- Sc10BC (C2/m): PET-MAD-S 1.6 (machine-learned potential) (remark: doubtful: the cell and its end members may not have kept one structure) mixing enthalpy with respect to R-3m Sc5C and R-3m Sc5B 4.759 meV/atom